DFT results

[rVV10] HfAt4 in P-1, Bi substituting for Hf, 1 in 6: substitution energy E_sub = 2.29 eV
[DFT-r2SCAN] Pt₃Co in Pm3̄m, Rh_Co center, 1/8 substitution (remark: doubtful): substitution energy E_sub = 0.46 eV
[r2SCAN+rVV10] Ti₂ZrN₃ in P3̄m1, Pb_Zr center, 1/8 substitution: substitution energy E_sub = 7.75 eV
[r2SCAN+rVV10] Cr₅Ba₅O₁₄ in P3̄m1, Mo_Cr center (site 3 of 3), 1/5 substitution (remark: not the ground state): substitution energy E_sub = 0.72 eV
[DFT-r2SCAN] W₂Nb₂Ge₃Si₅ in Pmm2, Sb_Ge center (site 2 of 3), 1/6 substitution: substitution energy E_sub = 0.96 eV
[DFT-HSE06] PtTe in R-3m, Ru substituting for Pt, 1 in 14 (remark: doubtful: it includes the strain energy of another functional's geometry): substitution energy E_sub = 1.54 eV
[r2SCAN+SOC] Ti₆CSb in R3̄, Ge_Sb center, 1/4 substitution: substitution energy E_sub = 0.15 eV
[MACE-MPA-0 (machine-learned potential)] Bi₂Pd₄Ba in P4₂/mnm, Cd_Bi center, 1/8 substitution: substitution energy E_sub = 0.18 eV